DFT results

| compound | space group | functional | result |
|---|---|---|---|
| Y3GaO | Cmcm | r2SCAN meta-GGA | magnitude of the O quadrupole coupling constant 0.710 MHz; highest ν$_{NQR}$(O) 0.212 MHz |
| ZnSb2F12 | P-1 | r²SCAN+rVV10 | magnitude of the Sb quadrupole coupling constant 68.7 MHz; highest ν$_{NQR}$(Sb) 20.4 MHz |
| GeRuSm | P4/nmm | r2SCAN meta-GGA | magnitude of the Ge quadrupole coupling constant 5.74 MHz; highest ν$_{NQR}$(Ge) 0.957 MHz |
| F$_{2}$O$_{6}$S$_{2}$Zn | P$\bar{3}$ | r²SCAN+rVV10 | magnitude of the S quadrupole coupling constant 13.2 MHz; highest ν$_{NQR}$(S) 6.61 MHz; O-site V$_{zz}$ 13.8 ×10²¹ V/m²; O quadrupolar asymmetry parameter η$_{Q}$ 0.18; magnitude of the O quadrupole coupling constant 8.56 MHz; highest ν$_{NQR}$(O) 2.55 MHz |
| Ag2SiAs2 | I-42d | r2SCAN meta-GGA | magnitude of the As quadrupole coupling constant 63.2 MHz; highest ν$_{NQR}$(As) 35.5 MHz |
| CrNiV$_{6}$ | Cmmm | r2SCAN meta-GGA | magnitude of the Ni quadrupole coupling constant 7.94 MHz; highest ν$_{NQR}$(Ni) 4.17 MHz |
| Bi$_{2}$MgO$_{6}$Sn | P2$_{1}$/c | r2SCAN meta-GGA | magnitude of the Mg quadrupole coupling constant 1.93 MHz; highest ν$_{NQR}$(Mg) 0.519 MHz; Sn-site V$_{zz}$ 1.72 ×10²¹ V/m²; Sn quadrupolar asymmetry parameter η$_{Q}$ 0.88 |
| AlN$_{3}$Sr$_{3}$ | P6$_{3}$/m | r2SCAN meta-GGA | magnitude of the Al quadrupole coupling constant 24.6 MHz; highest ν$_{NQR}$(Al) 7.39 MHz; N-site V$_{zz}$ -2.09 ×10²¹ V/m²; N quadrupolar asymmetry parameter η$_{Q}$ 0.23; magnitude of the N quadrupole coupling constant 1.03 MHz; highest ν$_{NQR}$(N) 0.835 MHz |
| PbFCl-type ClGdO | - | r2SCAN meta-GGA | magnitude of the O quadrupole coupling constant 0.142 MHz; highest ν$_{NQR}$(O) 0.043 MHz; Cl-site V$_{zz}$ -0.67 ×10²¹ V/m²; Cl quadrupolar asymmetry parameter η$_{Q}$ 0.00; magnitude of the Cl quadrupole coupling constant 1.33 MHz; highest ν$_{NQR}$(Cl) 0.665 MHz |
| BaGe$_{3}$Pd$_{2}$ | Cmcm | r2SCAN meta-GGA | magnitude of the Pd quadrupole coupling constant 77.3 MHz; highest ν$_{NQR}$(Pd) 21.5 MHz |
| La3Pt2AuIn3 | P-62m | r2SCAN meta-GGA | magnitude of the In quadrupole coupling constant 129 MHz; highest ν$_{NQR}$(In) 21.4 MHz |
| Cr$_{2}$Li$_{2}$MnO$_{24}$P$_{6}$Ti$_{2}$ | P$\bar{1}$ | r²SCAN+U | magnitude of the Mn quadrupole coupling constant 32.9 MHz; highest ν$_{NQR}$(Mn) 9.24 MHz; Cr-site V$_{zz}$ 0.79 ×10²¹ V/m²; Cr quadrupolar asymmetry parameter η$_{Q}$ 0.92; magnitude of the Cr quadrupole coupling constant 2.88 MHz; highest ν$_{NQR}$(Cr) 1.63 MHz |
| Ba2Cu3O4Br2 | I4/mmm | r²SCAN+U | magnitude of the O quadrupole coupling constant 5.33 MHz; highest ν$_{NQR}$(O) 1.51 MHz; Br-site V$_{zz}$ 4.80 ×10²¹ V/m²; Br quadrupolar asymmetry parameter η$_{Q}$ 0.00; magnitude of the Br quadrupole coupling constant 35.9 MHz; highest ν$_{NQR}$(Br) 17.9 MHz |
| BrGaGe | Cmcm | r²SCAN+rVV10 | magnitude of the Ge quadrupole coupling constant 8.62 MHz; highest ν$_{NQR}$(Ge) 1.43 MHz; Br-site V$_{zz}$ -30.1 ×10²¹ V/m²; Br quadrupolar asymmetry parameter η$_{Q}$ 0.56; magnitude of the Br quadrupole coupling constant 225 MHz; highest ν$_{NQR}$(Br) 118 MHz |
| Ba$_{2}$CaMnN$_{4}$ | Pbca | r2SCAN meta-GGA | magnitude of the Mn quadrupole coupling constant 33.0 MHz; highest ν$_{NQR}$(Mn) 8.96 MHz |
| Sc$_{3}$Ti | P6$_{3}$/mmc | r2SCAN meta-GGA | magnitude of the Ti quadrupole coupling constant 6.99 MHz; highest ν$_{NQR}$(Ti) 1.50 MHz |